Calculated properties

formula; system; method; remark; result
the reaction MoOF3* → MoOF2* + F* on Mo(110); -; rev-vdW-DF2; this method puts whole depositions too far uphill; reaction energy (each species adsorbed separately) -0.16 eV
elementary step CH₃CH₂I* + * → CH₃CHI* + H* on Ru(0001); -; RPBE//rev-vdW-DF2; not checked against measurements; reaction energy (each species adsorbed separately) 1.84 eV
reaction Ir(acac)* + H* → Ir* + Hacac* on Ir(211); Hacac: acetylacetone (enol), acac: acetylacetonate; RPBE//rev-vdW-DF2; this method puts whole depositions too far uphill; reaction energy (each species adsorbed separately) 0.46 eV
the reaction CH3C(N)(O)N* → CH3C(N)N* + O* on Cu(111); -; RPBE//rev-vdW-DF2; not checked against measurements; reaction energy (each species adsorbed separately) -1.21 eV
decomposition of surface-bound HCOOH to surface-bound CHOH and O on Rh(111) with 6.0 coadsorbed CO per nm²; in-plane cell area 1.01 nm²; rev-vdW-DF2; not checked against measurements; reaction energy (each species adsorbed separately) 0.57 eV
OH-terminated amorphous SiO₂ (4.1 OH nm⁻²); "reaction O-H* + MoCp2H2 → O-MoH(C5H5)2* + H2 (MoCp2H2 = bis(cyclopentadienyl)dihydridomolybdenum) at a full inhibitor layer of bis(dimethylamino)dimethylsilane (bound by SiMe2(NMe2)2 + H* → SiC4H12N* + C2H7N; 2.1 per nm²), less one molecule per cell,, A = 1.45 nm² per cell"; rev-vdW-DF2//r2SCAN+rVV10; "not checked against measurements; one patch of a glass that a learned potential made; the reference layer relaxed to a lower form; the slab has a lower form"; "reaction energy (from the separated reactants to the adsorbed products) -0.17 eV; reaction energy (from the separated reactants to the separated products) -0.08 eV"
Al(N(CH₃)₂)Cl* → AlCl* + N(CH₃)₂* on the Al/Sc-terminated Al₃Sc(111) surface; -; optB88-vdW//rev-vdW-DF2; this method puts whole depositions too far uphill; reaction energy (each species adsorbed separately) 0.40 eV
(10-10) surface of GaN with one NH₂ group on each outermost gallium atom and one hydrogen atom on each outermost nitrogen atom; "reaction N-GaMe2* + NH2 → N-GaMe(CH2)* + NH3 (hydrogen abstraction by a radical; following N-H* + GaMe3 → N-GaMe2* + CH4; the grafted Ga is bonded to one N and one NH2 of the surface), in-plane supercell area of 0.99 nm²"; RPBE//r2SCAN+rVV10; not checked against measurements; "reaction energy (from the separated reactants to the separated products) -0.42 eV; reaction energy (from the separated reactants to the separated products, at the best site found) -0.46 eV; reaction energy (from the separated reactants to the adsorbed products, before desorption) -0.46 eV; desorption energy of the gaseous product 0.04 eV"